Calculated properties

| Crystal | Symmetry | System | Theory | Seebeck coefficient at 300 K and an electron concentration of 10²⁰ cm⁻³ in the constant relaxation time approximation [μV K⁻¹] | Electron m*_cond at n = 10²⁰ cm⁻³ and 300 K [m_0] | Nv*K* for electrons (n = 10²⁰ cm⁻³, T = 300 K) | p-type Seebeck coefficient S (CRTA, p = 10²⁰ cm⁻³, T = 300 K) [μV K⁻¹] | Inertial (conductivity) effective mass at 300 K with 10²⁰ holes/cm³ [m_0] | p-type Fermi surface complexity factor Nv*K* at 10²⁰ cm⁻³ and 300 K |
|---|---|---|---|---|---|---|---|---|---|
| Ca2La3GeAs2N | Cmcm | temperature: 300, bands: hse06, doping: 20 | Boltzmann transport at a constant relaxation time (r2SCAN's bands fitted to HSE06's, with spin-orbit coupling) | -30 | 0.21 | 1.9 | 23 | 0.23 | 1.3 |